DFT results

monoclinic Bi4Ag2Ba3 (space group C2/m, #12) (using the Ba3Ag2Sb4 cell parameters) was studied in HSE06, where its computed electronic band gap equals 0.00 eV.
Within r²SCAN+SOC, CaLaGaSi (space group Amm2) (remark: doubtful: it includes the strain energy of another functional's geometry) is found to have an E_form of -0.70 eV/atom.